With r²SCAN+rVV10, we obtain for Sc(SeH)Se (Pmn21) an average QTAIM charge of Sc of 1.81 e, an average QTAIM charge of H of -0.04 e and an average QTAIM charge of Se of -0.88 e.

Calculations on trithiazyl trifluoride (N3S3F3) (R-3, no. 148) with r²SCAN+rVV10 yield an average QTAIM charge of N of -1.61 e, an average QTAIM charge of S of 2.27 e and an average QTAIM charge of F of -0.66 e.

With r2SCAN, we obtain for ZrPdAs (P-62m, no. 189) an average QTAIM charge of Zr of 1.57 e, an average QTAIM charge of Pd of -0.58 e and an average QTAIM charge of As of -0.99 e.

Calculations on Ca2NiRhGe2 (P-4m2, no. 115) with r2SCAN yield an average QTAIM charge of Ca of 1.33 e, an average QTAIM charge of Ni of -0.25 e, an average QTAIM charge of Rh of -0.81 e and an average QTAIM charge of Ge of -0.80 e.

With r2SCAN, we obtain for Sc6MgRu5 (Immm) an average QTAIM charge of Sc of 1.43 e, an average QTAIM charge of Mg of 1.33 e and an average QTAIM charge of Ru of -1.99 e.

With r²SCAN+U, we obtain for CaLaCoNbO6 (Pc) an average QTAIM charge of Ca of 1.61 e, an average QTAIM charge of La of 2.16 e, an average QTAIM charge of Co of 1.42 e, an average QTAIM charge of Nb of 2.81 e and an average QTAIM charge of O of -1.33 e.

Calculations on Bi4Nb2O11 (P-1, no. 2) with r2SCAN yield an average QTAIM charge of Bi of 1.98 e, an average QTAIM charge of Nb of 2.88 e and an average QTAIM charge of O of -1.24 e.

Calculations on K4Mg2PbSn (Amm2, no. 38) with r2SCAN yield an average QTAIM charge of K of 0.72 e, an average QTAIM charge of Mg of 1.02 e, an average QTAIM charge of Pb of -2.42 e and an average QTAIM charge of Sn of -2.50 e.

Calculations on Y6RhAu5 (Immm, no. 71) with r2SCAN yield an average QTAIM charge of Y of 1.71 e, an average QTAIM charge of Rh of -1.82 e and an average QTAIM charge of Au of -1.69 e.

Calculations on CuGe13Si17P (Pm) with r2SCAN yield an average QTAIM charge of Cu of -0.15 e, an average QTAIM charge of Ge of -0.18 e, an average QTAIM charge of Si of 0.20 e and an average QTAIM charge of P of -0.92 e.

With r²SCAN+rVV10, we obtain for Tl2SnTeO6 (P-31c, no. 163) an average QTAIM charge of Tl of 0.77 e, an average QTAIM charge of Sn of 2.56 e, an average QTAIM charge of Te of 3.38 e and an average QTAIM charge of O of -1.25 e.

Calculations on TiPd5 (Cmmm) with r2SCAN yield an average QTAIM charge of Ti of 1.62 e and an average QTAIM charge of Pd of -0.32 e.

With r2SCAN, we obtain for CsPaIrO6 (Imma, no. 74) an average QTAIM charge of Cs of 0.91 e, an average QTAIM charge of Pa of 2.99 e, an average QTAIM charge of Ir of 2.39 e and an average QTAIM charge of O of -1.05 e.

With r²SCAN+U, we obtain for KFeCr2O8 (C2/m, no. 12) an average QTAIM charge of K of 0.91 e, an average QTAIM charge of Fe of 2.03 e, an average QTAIM charge of Cr of 2.22 e and an average QTAIM charge of O of -0.92 e.

With r2SCAN, we obtain for Hf3Co2Cu (Cmmm, no. 65) an average QTAIM charge of Hf of 1.35 e, an average QTAIM charge of Co of -1.40 e and an average QTAIM charge of Cu of -1.25 e.

Calculations on HgPdCl6 (P-31c, no. 163) with r²SCAN+rVV10 yield an average QTAIM charge of Hg of 0.95 e, an average QTAIM charge of Pd of 1.04 e and an average QTAIM charge of Cl of -0.33 e.

Calculations on C14H14Cl2N2O4 (P2_1, no. 4) with r²SCAN+rVV10 yield an average QTAIM charge of C of 0.43 e, an average QTAIM charge of H of 0.15 e, an average QTAIM charge of O of -1.22 e, an average QTAIM charge of N of -1.32 e and an average QTAIM charge of Cl of -0.26 e.

Calculations on Sc4Mg3Au (P4/mmm, no. 123) with r2SCAN yield an average QTAIM charge of Sc of 1.12 e, an average QTAIM charge of Mg of -0.71 e and an average QTAIM charge of Au of -2.36 e.

Calculations on Zr2Co3Ga4 (Fmmm) with r2SCAN yield an average QTAIM charge of Zr of 1.46 e, an average QTAIM charge of Co of -0.59 e and an average QTAIM charge of Ga of -0.29 e.

With r2SCAN, we obtain for AgC4PN4F2 (Pbcm, no. 57) an average QTAIM charge of Ag of 0.79 e, an average QTAIM charge of C of 0.59 e, an average QTAIM charge of P of 3.59 e, an average QTAIM charge of N of -1.28 e and an average QTAIM charge of F of -0.80 e.

With r2SCAN, we obtain for Sc2PdPt3Si4 (P-4m2, no. 115) an average QTAIM charge of Sc of 1.67 e, an average QTAIM charge of Pd of -0.75 e, an average QTAIM charge of Pt of -2.25 e and an average QTAIM charge of Si of 1.04 e.

Calculations on La3PdGe3 (C2/m, no. 12) with r2SCAN yield an average QTAIM charge of La of 1.40 e, an average QTAIM charge of Pd of -0.94 e and an average QTAIM charge of Ge of -1.09 e.

Calculations on SrRu4As12 (Im-3) with r2SCAN yield an average QTAIM charge of Sr of 1.45 e, an average QTAIM charge of Ru of -0.07 e and an average QTAIM charge of As of -0.10 e.

Calculations on La2ScZrPt2 (Ibam) with r2SCAN yield an average QTAIM charge of La of 1.16 e, an average QTAIM charge of Sc of 1.52 e, an average QTAIM charge of Zr of 1.45 e and an average QTAIM charge of Pt of -2.65 e.

Calculations on Ir2B3 (P63/mmc) with r2SCAN yield an average QTAIM charge of Ir of -0.44 e and an average QTAIM charge of B of 0.29 e.

Calculations on Ca2Ag7In12 (P-6, no. 174) with r2SCAN yield an average QTAIM charge of Ca of 1.44 e, an average QTAIM charge of Ag of -0.64 e and an average QTAIM charge of In of 0.14 e.

With r2SCAN, we obtain for Ti8PtAg3 (P4/mmm, no. 123) an average QTAIM charge of Pt of -1.65 e and an average QTAIM charge of Ag of -1.04 e.

With r2SCAN, we obtain for FePd2Ag (R3m, no. 160) an average QTAIM charge of Fe of 0.57 e, an average QTAIM charge of Pd of -0.32 e and an average QTAIM charge of Ag of 0.06 e.

Calculations on YPuBr5 (P2_1/m, no. 11) with r²SCAN+rVV10 yield an average QTAIM charge of Y of 1.97 e, an average QTAIM charge of Pu of 1.61 e and an average QTAIM charge of Br of -0.72 e.

Calculations on AgV(SO4)2 (R-3, no. 148) with r²SCAN+U yield an average QTAIM charge of Ag of 0.81 e, an average QTAIM charge of V of 2.08 e, an average QTAIM charge of S of 4.09 e and an average QTAIM charge of O of -1.38 e.

With r2SCAN, we obtain for lanthanum arsenate (LaAsO4) (I4_1/a, no. 88) an average QTAIM charge of La of 2.30 e, an average QTAIM charge of As of 2.85 e and an average QTAIM charge of O of -1.29 e.

With r2SCAN, we obtain for Mn3SiN (Cmcm, no. 63) an average QTAIM charge of Mn of 0.75 e, an average QTAIM charge of Si of -0.71 e and an average QTAIM charge of N of -1.55 e.